Computed values

Calculations on trigonal Al2 N1 in P3m1 with DFT (r2SCAN) yield a magnetic moment of 0.00 μ_B/atom.
Calculations on rhombohedral O15 Rh2 Te6 in R-3 with HSE06+D3 yield a magnetic moment of 0.00 μ_B/atom.
Calculations on Ta3N2 in Cm with DFT (r2SCAN) yield a magnetic moment of 0.00 μ_B/atom.
Calculations on tetragonal Be1 Mg1 S2 in I-42d with r²SCAN+rVV10 yield a magnetic moment of 0.00 μ_B/atom.
With r²SCAN+U, we obtain for monoclinic Ba1 Cr2 O6 Ru1 in C2/m (remark: the magnetic order is undecided) a magnetic moment of 0.40 μ_B/atom.
Calculations on 1T-vanadium disulfide in P-3m1 with r²SCAN+D4 (remark: the magnetic order is undecided) yield a magnetic moment of 0.33 μ_B/atom.
Calculations on rhombohedral Fe3 Mo4 Ti1 in R-3m with DFT (r2SCAN) yield a magnetic moment of 0.69 μ_B/atom.
Calculations on orthorhombic As1 Nb1 Ni1 in Pnma with DFT (PBEsol) yield a magnetic moment of 0.00 μ_B/atom.
Calculations on MgTeO3 in R-3 with DFT (r2SCAN) yield a magnetic moment of 0.00 μ_B/atom.
With DFT (r2SCAN), we obtain for tetragonal Au2 S4 Si1 Zn1 in I-4 a magnetic moment of 0.00 μ_B/atom.
With r²SCAN+rVV10, we obtain for orthorhombic Ga2 S5 Si1 in I222 a magnetic moment of 0.00 μ_B/atom.
Calculations on Ni2HfO4 in Cmmm with r²SCAN+U yield a magnetic moment of 0.00 μ_B/atom.